| Formula | Space group | System | Method | Result |
|---|---|---|---|---|
| VPt4SSe9 | P3m1, No. 156 | - | rVV10 | density of states within about 0.4 eV of the Fermi energy 0.371 states/eV per atom; degree of spin polarisation around EF 48.03 %; maximum site-projected spin moment 1.521 μB |
| Au2Ag2GaSn7 | P1, No. 1 | distant dopant pair | HSE | density of states within about 0.4 eV of the Fermi energy 0.365 states/eV per atom |
| WMo3Cu2Al10 | Cmmm | Mn substituting for Mo (next to 12 Al), 1 in 6 | GGA-PBEsol | density of states within about 0.4 eV of the Fermi energy 0.216 states/eV per atom; degree of spin polarisation around EF 8.39 %; cell spin magnetic moment 1.542 μB; maximum site-projected spin moment 1.872 μB |
| CoAl2 | P4/mmm, No. 123 | Al_{Co}[0] center, simulation box of 24 atoms | GGA-PBEsol | density of states within about 0.4 eV of the Fermi energy 0.493 states/eV per atom |
| L12 VRh3 | - | Y_{V} center, 1 out of 8 | r²SCAN | density of states within about 0.4 eV of the Fermi energy 0.695 states/eV per atom |
| Y3Cu2Ga7 | C2/m | Al substituting for Ga (7-fold site), 1 in 21 | GGA-PBEsol | density of states within about 0.4 eV of the Fermi energy 0.327 states/eV per atom |
| Hf2Pt9Sb | P4/mmm, No. 123 | Sc_{Hf} center, 1 out of 4 | r²SCAN+D3(BJ)-ATM | density of states within about 0.4 eV of the Fermi energy 0.343 states/eV per atom |
| Y2PTe | R3m, No. 160 | La_{Y} center (3-fold site), 1 out of 14 | LDA | density of states within about 0.4 eV of the Fermi energy 0.437 states/eV per atom |
| CaAuZn2Ge | I4mm, No. 107 | V_{Zn}[0] center, simulation box of 25 atoms | HISS | density of states within about 0.4 eV of the Fermi energy 0.304 states/eV per atom |
| Ba2Cu3O5 | Cmmm | - | BLYP | density of states within about 0.4 eV of the Fermi energy 0.298 states/eV per atom |
| Lu5Ge3O | P63/mcm | neutral Ge vacancy, 36-atom cell | HSE | density of states within about 0.4 eV of the Fermi energy 0.360 states/eV per atom |
| MgHf12In3 | P4/mmm | Zr substituting for Hf (site 4 of 5), 4.17% Zr | r²SCAN | density of states within about 0.4 eV of the Fermi energy 0.811 states/eV per atom |
| Y5Ag2In | I4/mcm, No. 140 | O_{i}[0] center, simulation box of 32 atoms | r²SCAN | density of states within about 0.4 eV of the Fermi energy 1.034 states/eV per atom |
| BaRh2In9 | P6/mmm, No. 191 | - | GGA-PBEsol | density of states within about 0.4 eV of the Fermi energy 0.305 states/eV per atom |
| Zr5Te6 | P-3m1, No. 164 | Hf_{Zr} center (site 4 of 4), 1 out of 15 | r²SCAN | density of states within about 0.4 eV of the Fermi energy 0.552 states/eV per atom |
| BaMgZn2 | R-3m | Ag substituting for Mg, 12.5% Ag | GGA-PBEsol | density of states within about 0.4 eV of the Fermi energy 0.707 states/eV per atom |
| Hf3C2Sb | P63/mmc, No. 194 | - | TASK | density of states within about 0.4 eV of the Fermi energy 0.300 states/eV per atom |
| Ga3Al3N5P | Cm, No. 8 | C_{N} center (site 1 of 5), 1 out of 15 | GGA-PBEsol | density of states within about 0.4 eV of the Fermi energy 0.025 states/eV per atom |
| BaMg2Ge2 | I4/mmm, No. 139 | - | LDA | density of states within about 0.4 eV of the Fermi energy 0.356 states/eV per atom |
| Ni4Cu5 | I4/mmm, No. 139 | Mn_{Ni} center, 1 out of 12 | r²SCAN | density of states within about 0.4 eV of the Fermi energy 0.720 states/eV per atom; degree of spin polarisation around EF -47.33 %; cell spin magnetic moment 8.809 μB; maximum site-projected spin moment 3.737 μB |
| Sc2Hf3N4 | P-3m1 | - | HSE | density of states within about 0.4 eV of the Fermi energy 0.224 states/eV per atom |
| ordered SnSe0.25S0.75Te | Cm, No. 8 | - | r²SCAN | density of states within about 0.4 eV of the Fermi energy 0.242 states/eV per atom |
| Hf2Ti2CN3 | R3m, No. 160 | V_{Ti}[0] center (next to 3 C and 3 N), simulation box of 32 atoms | r²SCAN | density of states within about 0.4 eV of the Fermi energy 0.285 states/eV per atom |
| NaCl-type indium monoarsenide | - | Nb_{In} center, 1 out of 16 | r²SCAN | density of states within about 0.4 eV of the Fermi energy 0.437 states/eV per atom |